With r2SCAN+rVV10, we obtain for rhombohedral AsBr₆K₂Rb in R3, rhombohedral a density of states effective mass for electrons of 3.5 m₀, an effective conduction band density of states (300 K) of 1.7e+20 per cm³, an energy distance from the lowest conduction band to the next of 0.10 eV, a mh of 6.4 m₀, a hole DOS effective mass of 4.8 m₀ and an effective density of states in the valence band at 300 K of 2.6e+20 per cm³.
With r²SCAN, we obtain for Zr2FeCo in Fm-3m an interband ε2 at 0.5 eV of 29, an interband ε2 at 0.75 eV of 16, an interband ε2 at 1 eV of 14, an interband ε2 at 1.25 eV of 15, an interband ε2 at 1.5 eV of 16 and an interband ε2 at 2 eV of 24.
Calculations on trigonal Au₆InLa₂ in P3̄m1, trigonal with r²SCAN yield a real relative permittivity (n² − k²) at 633 nm of -7.6 and an imaginary dielectric function ε2(633 nm) of 18.
Calculations on orthorhombic FeGa₃Mg₂ in Cmcm, orthorhombic with r²SCAN yield an atomic volume of 16.3 Å³/atom.
With r²SCAN, we obtain for orthorhombic Al₂Pt₂Ti in Pmmn, orthorhombic a formation energy from the elements of -0.99 eV per atom.
With r²SCAN, we obtain for monoclinic Ca₂MgSr₈ in C2/m, monoclinic a nearest-neighbour bond length d(Sr–Mg) of 3.70 Å, a shortest Ca–Ca bond length of 3.87 Å and a nearest-neighbour bond length d(Sr–Ca) of 3.99 Å.
With r²SCAN, we obtain for Y4ZnSe3 in Pm-3m an electron occupation of the 4d subshell per yttrium atom of 2.3, a band center ε_4d − EF of occupied Y states of -2.60 eV, an electron occupation of the 3d subshell per zinc atom of 9.9, a band center ε_3d − EF of occupied Zn states of -6.91 eV, an electron occupation of the 4p subshell per selenium atom of 4.6 and a band center ε_4p − EF of occupied Se states of -4.68 eV.
With r²SCAN, we obtain for tetragonal As₂MgPd₇ in I4/mmm, tetragonal an unsigned quadrupole coupling constant (QCC) of As of 13.6 MHz and a max. NQR freq. (As) of 6.81 MHz.
With r²SCAN, we obtain for monoclinic AcBrO₄Ru in C2/m, monoclinic an electron m* (∥ c) of 4.4 m₀ and an electron effective mass along b of 42 m₀.
With r²SCAN, we obtain for tetragonal Ca₂Ir₃MgSi₄ in P4̄m2, tetragonal a nearest-neighbour bond length d(Ir–Si) of 2.39 Å, a nearest-neighbour bond length d(Mg–Si) of 2.54 Å and a nearest-neighbour bond length d(Ca–Si) of 3.13 Å.
Calculations on LiGe3P3 in Pmc21 with r²SCAN yield an electron band mass of 0.36 m₀.
Calculations on cubic Br₆K₂Re with r2SCAN+rVV10 yield a nearest-neighbour bond length d(Re–Br) of 2.51 Å and a nearest-neighbour bond length d(K–Br) of 3.64 Å.
Calculations on Sc2InN in R-3m with r²SCAN yield an ωp of 4.42 eV, a square root of the mean-square Fermi velocity of 4.98 ×10⁵ m/s, a resistivity–mean free path product (ρλ) of 13.3 ×10⁻¹⁶ Ω m², a ħω_p,min of 2.83 eV, a largest principal plasma frequency of 5.03 eV and a product of bulk resistivity and mean free path (ρ0λ) along the optimal axis of 10.5 ×10⁻¹⁶ Ω m².
With r²SCAN, we obtain for tetragonal Cu₂PtZn₅ in I4/mmm, tetragonal a real relative permittivity (n² − k²) at 633 nm of -12 and an imaginary dielectric function ε2(633 nm) of 9.7.
Calculations on rhombohedral FeIn₂O₆Sc in R3, rhombohedral with r2SCAN+U yield an average Fe Bader charge of 1.94 e, an average Sc Bader charge of 2.10 e, an average In Bader charge of 1.95 e and an average O Bader charge of -1.32 e.
With r²SCAN, we obtain for tetragonal BaCu₂LaO₅ in P4/mmm, tetragonal a net magnetic moment μ of 0.00 μB/atom.
Calculations on orthorhombic Zn₃Zr₂ in Fdd2, orthorhombic with r²SCAN yield a partial DOS of Zr 4d states at EF per eV and Zr atom of 1.18 and a partial DOS of Zn 3d states at EF per eV and Zn atom of 0.019.
Calculations on tetragonal Cu₇Ni₂Zn₃ in I4/mmm, tetragonal with r²SCAN yield a density of states at the Fermi level of 0.35 per eV per atom.
With r2SCAN+rVV10, we obtain for triclinic Bi₄Ga₂In₅ in P1̄, triclinic a bulk elastic modulus of 35 GPa.
With r2SCAN+rVV10, we obtain for monoclinic CeKSe₄Si in P2₁, monoclinic an electron effective mass along b of 28 m₀.
Calculations on hexagonal B₆HfNb₂ in P6/mmm, hexagonal with r²SCAN yield a bare conduction-electron plasma energy Ep of 7.13 eV, a lowest principal unscreened plasma frequency of 7.03 eV, an energy of the lowest plasmon mode of 23.33 eV, a localised surface plasmon Q factor (−ε1/ε2) for 633 nm light of 0.76, a solar absorptance at zero transmittance of 32 % and a visible light transmission (VLT) through a 10 nm film of 34 %.
Calculations on monoclinic NiO₅Se₂ in C2/c, monoclinic with r2SCAN+U+rVV10 yield an electron band mass of 1.50 m₀.
With r²SCAN, we obtain for trigonal BiGaO₆Se in P3̄1c, trigonal an electron occupation of the 4p subshell per gallium atom of 0.7, an occupied Ga 4p band center relative to the valence band maximum of -4.69 eV, an electron occupation of the 4p subshell per selenium atom of 1.4, an occupied Se 4p band center relative to the valence band maximum of -6.94 eV, an electron occupation of the 2p subshell per oxygen atom of 4.9 and an occupied O 2p band center relative to the valence band maximum of -3.31 eV.
Calculations on tetragonal Cu₃Sb₄Sr₂Zn in P4̄m2, tetragonal with r²SCAN yield an unsigned quadrupole coupling constant (QCC) of Zn of 3.73 MHz and a max. NQR freq. (Zn) of 1.12 MHz.